Simulation summary

[PBEsol] Pb3Zn3TeS2Se3 [P31m] (remark: doubtful: it includes the strain energy of another functional's geometry): energy of formation = -0.41 eV per atom
[LDA] Hg2Cd4Se5Te [P3m1] (remark: doubtful: it includes the strain energy of another functional's geometry): energy of formation = -0.32 eV per atom
[PBEsol] Cd3S2Se [I-4m2]: energy of formation = -0.59 eV per atom
[PET-OMat-S (machine-learned potential)] WTaIr2Co4 [Amm2]: energy of formation = -0.29 eV per atom
[PBE] Cu3GeSe4, two-dimensional (2D) nanosheet: energy of formation = 0.05 eV per atom
[PBEsol] PbSiCSn [P3m1]: energy of formation = 0.88 eV per atom
[SevenNet-l3i5 (machine-learned potential)] CoAl3 [Pm-3m]: energy of formation = -0.26 eV per atom [experiment: CoAl3 (phase not stated): formation enthalpy -36.4 kcal/mol (298 K)]
[PBE] InBSbAs [P3m1] (remark: doubtful: it includes the strain energy of another functional's geometry): energy of formation = 0.16 eV per atom
[optB86b-vdW] InGaAsSb [P3m1] (remark: doubtful: it includes the strain energy of another functional's geometry): energy of formation = -0.10 eV per atom
[r2SCAN] Sn2PbSiGe4 [Pm]: energy of formation = 0.15 eV per atom
[PBEsol] NiTiO2Br2, two-dimensional (2D) nanosheet: energy of formation = -1.63 eV per atom
[rev-vdW-DF2] Sn2AsF [Pmn21]: energy of formation = -0.83 eV per atom
[PBE] NbRe3 [P4/mmm] (remark: doubtful: it includes the strain energy of another functional's geometry): energy of formation = 0.02 eV per atom
[PET-MAD-S 1.6 (machine-learned potential)] Zr3TiN2 [Imma], Ima2-ordered: energy of formation = -1.40 eV per atom
[vdW-DF-cx] HfSnS3Se [P3m1] (remark: doubtful: it includes the strain energy of another functional's geometry): energy of formation = -1.03 eV per atom
[PBE+U] SrEuAu2 [Pnma]: energy of formation = -0.79 eV per atom
[vdW-DF-C09] Ga2TeSe [P-3m1], P-3m1 ordering, 15% unlike pairs (remark: doubtful: it includes the strain energy of another functional's geometry): energy of formation = -0.42 eV per atom
[SevenNet-l3i5 (machine-learned potential)] LaSc2BO6 [R32]: energy of formation = -2.99 eV per atom
[WC] Mg3ZnF8 [Immm] (remark: doubtful: it includes the strain energy of another functional's geometry): energy of formation = -3.21 eV per atom
[PBE] Cs2Ba2Cl3Br3 [P-4m2]: energy of formation = -2.18 eV per atom
[PBEsol] Mg5Cd2O7 [R-3m]: energy of formation = -2.28 eV per atom
[PBEsol] HfTiC2 [P4/mmm]: energy of formation = -0.91 eV per atom
[PW91] WGa3 [I4/mmm]: energy of formation = 0.18 eV per atom
[PET-MAD-S 1.6 (machine-learned potential)] Cd2HgS2Se [Imm2]: energy of formation = -0.62 eV per atom